formula	symmetry	case	method	result
GeLiOsTa	F-43m	on the lattice of LiTaOsSi	r2SCAN meta-GGA	mean NN distance 2.618 angstrom; ⟨d⟩ from the Ge site to its 8 NNs 2.618 angstrom
CsMg4P3	P4/mmm	on the lattice of CsMg4As3	r2SCAN meta-GGA	mean NN distance 2.764 angstrom; mean distance between the P site and its first-shell neighbors 2.656 angstrom
AgCuMnSiTe4	I-4	on the lattice of CuAgHgSiTe4	HSE06 hybrid DFT	mean NN distance 2.618 angstrom; ⟨d⟩ from the Mn site to its 4 NNs 2.818 angstrom
AlMg2NaTe4	I-42m	on the lattice of Mg2AgAlTe4	r2SCAN meta-GGA	mean NN distance 2.680 angstrom; ⟨d⟩ from the Na site to its 4 NNs 2.929 angstrom
Ga2S2Se	Cc	-3% biaxial strain in the (001) plane, other dimensions held	HSE06 hybrid DFT	mean NN distance 2.264 angstrom; d_min(Ga–first shell) 2.198 angstrom; longest Ga bond length in the first coordination shell 2.431 angstrom
Fe3NiCo2	Cmmm	on the lattice of Fe3PtCo2	GGA-PBEsol	mean NN distance 2.532 angstrom; ⟨d⟩ from the Ni site to its 12 NNs 2.545 angstrom
HgZn3S2Se2	Pm	+3% uniaxial strain along [100], other dimensions held	HSE06 hybrid DFT	mean NN distance 2.429 angstrom; d_min(Zn–first shell) 2.358 angstrom; longest Zn bond length in the first coordination shell 2.559 angstrom
Ag2ZnSiS4	Pmn21	+2% biaxial strain in the (001) plane, other dimensions held	r2SCAN meta-GGA	mean NN distance 2.275 angstrom; d_min(S–first shell) 2.136 angstrom; longest S bond length in the first coordination shell 2.614 angstrom
AlNbO6Sn2	Pmm2	on the lattice of Pb2AlNbO6	HSE06 hybrid DFT	mean NN distance 1.950 angstrom; ⟨d⟩ from the Sn site to its 11 NNs 2.754 angstrom
Al2GaAs3	R3	on the lattice of Al2GaP3	r2SCAN meta-GGA	mean NN distance 2.367 angstrom; ⟨d⟩ from the As site to its 4 NNs 2.369 angstrom
Ga3In3P4Sb2	P3m1	on the lattice of In3Ga3As4Sb2	r2SCAN meta-GGA	mean NN distance 2.552 angstrom; ⟨d⟩ from the P site to its 4 NNs 2.570 angstrom
AlBF4	I-42m	on the lattice of GaBF4	HSE06 hybrid DFT	mean NN distance 1.627 angstrom; ⟨d⟩ from the Al site to its 8 NNs 2.805 angstrom